First-principles data

TASK predicts that the point defect v_P× (9-fold site) in hafnium vanadium phosphide (HfV₆P₄) [P6̄m2, No. 187] (cell size N_atoms = 33) has a density of states within about 0.4 eV of the Fermi level of 0.680 states/eV per atom.
PBEsol+DMFT predicts that HfFe₆Ga₆ intermetallic [Immm, No. 71] has a largest lasting moment of a d shell in the paramagnet of 1.469 μB and a largest instantaneous moment of a d shell of 2.174 μB.
DFT (r2SCAN) gives the point defect Ga_Sn in Ag₆InSn intermetallic [P6̄m2, No. 187] (sublattice concentration 1/6) a lattice constant a of 5.962 Å, a lattice constant c of 4.793 Å, a mean distance from the doped site to its 12 nearest neighbours of 2.918 Å and a change in volume per atom of -0.799 %.
r2SCAN+SOC predicts that Ir₂Rh₇ intermetallic [P3̄1m, No. 162] (remark: doubtful: it includes the strain energy of another functional's geometry) has an energy of formation of 0.0 eV per atom.